First-principles data

Calculations on diffusion of the interstitial O along the Σ5 (310)[001] symmetric tilt grain boundary in CsCl-type RhAl with GGA-PBEsol (remark: not checked against measurements) yield a segregation energy of the defect from the RhAl lattice interior (negative = trapped at the boundary) of -2.74 eV.